CHGNet 0.3.0 (machine-learned potential) gives ZnCdO2 (Cm) a B0 of 103 GPa.
hybrid DFT (HSE06) gives WMo2Ga (P42/mmc) a B0 of 264 GPa.